Calculated properties

We ran TASK on interstitial oxygen near the Al2O3/Ge(001) heterointerface (6.3 Å into the amorphous Al2O3 from interface 2, the lower (001) face of Ge against Al2O3, bonded to 1 Al + 1 O at charge 0) (remark: one site in one model; shallow levels aren't counted) and found that its stable charge across the gap of Ge is 0.00 e.